Crystal  Symmetry  Case  Theory  Strain energy per atom [meV per atom]  Direction-averaged in-plane stress σ$_{ip}$ (positive for tension) [GPa]
ZnTaVO$_6$  P1  (001) in-plane biaxial strain of +1%  PBEsol  0.721  0.808
Ba$_2$Er$_2$O$_5$  C2/m  (010) in-plane biaxial strain of +2.25%  PET-OMat-S+D3(BJ) (machine-learned potential)  6.190  2.467